First-principles data

## germanium-I, substitutional Bi impurity (BiGe), +1 charge state, excluding phonon scattering by free carriers
HSE06 (partly with r2SCAN force constants) + T-matrix and Boltzmann transport results
remark: the same calculation in r2SCAN missed its lab check on dopants that give free carriers
defect density threshold for 10% suppression of κph at T = 300 K: 7.7e+18 cm^-3
defect density threshold for 50% suppression of κph at T = 300 K: 1.8e+20 cm^-3

## zincblende aluminium arsenide, substitutional Zr impurity at the Al site (ZrAl), +1 charge state, excluding phonon scattering by free carriers
r2SCAN + T-matrix and Boltzmann transport results
remark: this method missed its lab check on dopants that give free carriers; the defect's scattering is probably a little low
defect density threshold for 10% suppression of κph at T = 300 K: 2.1e+18 cm^-3
defect density threshold for 50% suppression of κph at T = 300 K: 3.4e+19 cm^-3

## ZB gallium monoarsenide, Li interstitial defect (Li_i), +1 charge state, excluding phonon scattering by free carriers
PBEsol (partly with r2SCAN force constants) + T-matrix and Boltzmann transport results
remark: the same calculation in r2SCAN missed its lab check on dopants that give free carriers; the defect's scattering is probably a little low
defect density threshold for 10% suppression of κph at T = 300 K: 6.1e+19 cm^-3

## IGZO [R3m, rhombohedral], substitutional vanadium impurity at the In site, ordered approximant, +2 charged defect, excl. free-carrier scattering, directional avg.
HSE06 (partly with r2SCAN force constants) + T-matrix and Boltzmann transport results
remark: the same calculation in r2SCAN missed its lab check on dopants that give free carriers; the defect's scattering is probably a little low; the change in the bonds probably reaches beyond the atoms calculated; the real, disordered material conducts heat much less well
defect density threshold for 10% suppression of κph at T = 300 K: 2.1e+19 cm^-3
defect density threshold for 50% suppression of κph at T = 300 K: 4.2e+20 cm^-3

## zincblende indium monophosphide, substitutional Ag impurity at the In site (AgIn), -2 charge state, excluding phonon scattering by free carriers
HSE06 (partly with r2SCAN force constants) + T-matrix and Boltzmann transport results
remark: the same calculation in r2SCAN missed its lab check on dopants that give free carriers; the defect's scattering is probably a little low; the change in the bonds probably reaches beyond the atoms calculated
defect density threshold for 10% suppression of κph at T = 300 K: 4.4e+18 cm^-3
defect density threshold for 50% suppression of κph at T = 300 K: 8.2e+19 cm^-3

## 4H-SiC [P63mc], vacancy on Si's site, 4H polytype, hexagonal (h) Si site, charge +2, no free-carrier scattering, averaged over directions
r2SCAN + T-matrix and Boltzmann transport results
remark: this method missed its lab check on dopants that give free carriers; the defect's scattering is probably a little low; the change in the bonds probably reaches beyond the atoms calculated; a lower structure may have been missed; this charge state may not be the stable one; sensitive to a small gap between the defect's levels
defect density threshold for 10% suppression of κph at T = 300 K: 2.7e+18 cm^-3
defect density threshold for 50% suppression of κph at T = 300 K: 3.5e+19 cm^-3

## cubic diamond (carbon), N interstitial defect (N_i), -1 charge state, excluding phonon scattering by free carriers
r2SCAN + T-matrix and Boltzmann transport results
remark: this method missed its lab check on dopants that give free carriers
defect density threshold for 10% suppression of κph at T = 300 K: 2.9e+18 cm^-3
defect density threshold for 50% suppression of κph at T = 300 K: 4.4e+19 cm^-3

## bixbyite diindium trioxide [Ia-3, cubic], oxygen monovacancy (V_O), +2 charge state, excluding phonon scattering by free carriers
r2SCAN + T-matrix and Boltzmann transport results
remark: this method missed its lab check on dopants that give free carriers; the defect's scattering is probably a little low; the change in the bonds probably reaches beyond the atoms calculated; a lower structure may have been missed; this charge state may not be the stable one
defect density threshold for 10% suppression of κph at T = 300 K: 6.6e+19 cm^-3

## rutile SnO2 [P42/mnm], Zn on Sn's site, charge -2, no free-carrier scattering, averaged over directions
HSE06 (partly with r2SCAN force constants) + T-matrix and Boltzmann transport results
remark: the same calculation in r2SCAN missed its lab check on dopants that give free carriers; the defect's scattering is probably a little low; the change in the bonds probably reaches beyond the atoms calculated
defect density threshold for 10% suppression of κph at T = 300 K: 5.4e+19 cm^-3
defect density threshold for 50% suppression of κph at T = 300 K: 7.4e+20 cm^-3

## zincblende Ge0.5Si0.5, substitutional W impurity at the Si site (WSi), chemically ordered model, uncharged defect, 2 unpaired e⁻
r2SCAN + T-matrix and Boltzmann transport results
remark: this method missed its lab check; leaves out scattering by the defect's spin or reorientation; the real, disordered material conducts heat much less well
defect density threshold for 10% suppression of κph at T = 300 K: 8.7e+17 cm^-3
defect density threshold for 50% suppression of κph at T = 300 K: 2.2e+19 cm^-3

## beta-gallium sesquioxide [C2/m, monoclinic], substitutional Co impurity at the Ga site (CoGa), Ga(oct) site, charge state 0, directional average
PBEsol (partly with r2SCAN force constants) + T-matrix and Boltzmann transport results
remark: the same calculation in r2SCAN missed its lab check
defect density threshold for 10% suppression of κph at T = 300 K: 2.7e+20 cm^-3

## cubic boron monoarsenide [F-43m, cubic], Li interstitial defect (Li_i), +1 charge state, excluding phonon scattering by free carriers
HSE06 (partly with r2SCAN force constants) + T-matrix and Boltzmann transport results
remark: the same calculation in r2SCAN missed its lab check on dopants that give free carriers
defect density threshold for 10% suppression of κph at T = 300 K: 1.4e+18 cm^-3
defect density threshold for 50% suppression of κph at T = 300 K: 1.7e+19 cm^-3